Simulation summary

- Mg6Ni16As7 in Fm-3m: DFT-r2SCAN shear modulus G 60.8 GPa, E 161 GPa, Poisson ratio (ν) 0.32, ρ 7.16 g/cm³, K 151 GPa, elastic anisotropy (universal index) 0.00
- NpYLi2Cl8 in #10: r2SCAN+rVV10 mh* along [101] 1.9 m_e
- half-Heusler TiIrSb in F-43m: DFT-r2SCAN electron effective mass for density of states calculations 1.5 m_e, conduction-band effective DOS at 300 K 4.4e+19 cm⁻³, CB1–CB2 separation 0.50 eV, effective mass of holes 0.92 m_e, effective hole mass for density of states calculations 3.3 m_e, effective DOS Nv (T = 300 K) 1.5e+20 cm⁻³
- AlRh2Si in #63: DFT-r2SCAN reflectivity at 450 nm 41 %, reflectivity at 550 nm 39 %, reflectivity at 633 nm 37 %, reflectivity at 650 nm 38 %